According to SevenNet-l3i5+D3(BJ) (machine-learned potential), Hf₂AlRbS₆ (P4/mmm, #123) has a formation energy of -1.34 eV per atom.
According to PET-MAD-S 1.6 (machine-learned potential), HfZrSiGe (Pmn21) has a mean atomic volume of 17.9 Å³/atom.
According to WC, alpha-CaF₂ has a computed Eg of 7.05 eV. As measured, it has a band gap of 12.0 eV (298 K).
According to DFT (PBEsol), Ti₂NbHfSr₂Ba₂O₁₂ (P4̄m2, #115) has a ρ of 6.461 g/cm3, an avg. NN distance rNN of 2.137 angstrom, a lattice parameter along the a axis of 5.685 angstrom, a lattice constant c of 8.023 angstrom, a mean Hf–neighbor distance (6 nearest neighbors) of 2.053 angstrom and a mean Nb–neighbor distance (6 nearest neighbors) of 1.986 angstrom.
At the PBE0@PBE level, a neutral Cl vacancy in KO3Cl phase II (R3m) (45-atom cell) shows a computed occupied-unoccupied gap of 4.140 eV, a net spin magnetic moment per cell of 1 μ_B and a largest local spin magnetic moment μ_spin of 0.269 μ_B.
At the r²SCAN+D3(BJ) level, an isolated sheet of In₂TeSe (remark: doubtful: it includes the strain energy of another functional's geometry) shows a formation energy of -0.49 eV per atom.
At the MACE-MPA-0 (machine-learned potential) level, Zn₂MgHgS₂Se₂ (Ima2, #46) shows a bulk modulus K of 52 GPa.
At the PBE+D3(BJ) level, an isolated sheet of TaS₂ (R3̄m, #166) (3 layers) shows an avg. NN distance rNN of 2.467 angstrom, a z_max − z_min of the atomic positions of 14.84 angstrom and a mean layer spacing of 5.875 angstrom.